DFT results

SrLaAgIn (F-43m) / DFT (PBEsol) / elastic tensor component C44 27.21 GPa / directionally averaged bare plasma frequency 3.945 eV / Voigt-Reuss-Hill Poisson ratio ν_VRH 0.322 / polycrystalline longitudinal sound velocity 3.259 km s⁻¹ / transverse elastic wave velocity in the polycrystal 1.668 km s⁻¹ / Debye temperature from elastic constants 181.0 K
Hf2InN (R3m) / PET-OMAD-S (machine-learned potential) / elastic tensor component C44 72.02 GPa / Voigt-Reuss-Hill Poisson ratio ν_VRH 0.281 / polycrystalline longitudinal sound velocity 4.382 km s⁻¹ / transverse elastic wave velocity in the polycrystal 2.419 km s⁻¹ / Debye temperature from elastic constants 315.5 K
Zr2NbAg (P4/mmm) / MACE-MPA-0 (machine-learned potential) / elastic tensor component C44 34.60 GPa / Voigt-Reuss-Hill Poisson ratio ν_VRH 0.380 / polycrystalline longitudinal sound velocity 4.266 km s⁻¹ / transverse elastic wave velocity in the polycrystal 1.878 km s⁻¹ / Debye temperature from elastic constants 230.0 K
Zr2SnN (R3m) / PET-OMat-S (machine-learned potential) / elastic tensor component C44 82.41 GPa / Voigt-Reuss-Hill Poisson ratio ν_VRH 0.285 / polycrystalline longitudinal sound velocity 5.531 km s⁻¹ / transverse elastic wave velocity in the polycrystal 3.030 km s⁻¹ / Debye temperature from elastic constants 388.1 K
WMo5Al2 (P-4m2) / SevenNet-0 (machine-learned potential) / elastic tensor component C44 73.87 GPa / Voigt-Reuss-Hill Poisson ratio ν_VRH 0.334 / polycrystalline longitudinal sound velocity 6.195 km s⁻¹ / transverse elastic wave velocity in the polycrystal 3.090 km s⁻¹ / Debye temperature from elastic constants 414.4 K
Zr4RuPd (P4/mmm) / SevenNet-0 (machine-learned potential) / elastic tensor component C44 8.24 GPa / Voigt-Reuss-Hill Poisson ratio ν_VRH 0.445 / polycrystalline longitudinal sound velocity 4.223 km s⁻¹ / transverse elastic wave velocity in the polycrystal 1.326 km s⁻¹ / Debye temperature from elastic constants 166.0 K
RbScTe2 (P6_3/mmc) / PET-OMAD-S (machine-learned potential) / elastic tensor component C44 20.64 GPa / Voigt-Reuss-Hill Poisson ratio ν_VRH 0.256 / polycrystalline longitudinal sound velocity 3.391 km s⁻¹ / transverse elastic wave velocity in the polycrystal 1.943 km s⁻¹ / Debye temperature from elastic constants 200.8 K
SrCaCuGa (R3m) / SevenNet-l3i5 (machine-learned potential) / elastic tensor component C44 6.19 GPa / Voigt-Reuss-Hill Poisson ratio ν_VRH 0.331 / polycrystalline longitudinal sound velocity 3.405 km s⁻¹ / transverse elastic wave velocity in the polycrystal 1.713 km s⁻¹ / Debye temperature from elastic constants 179.7 K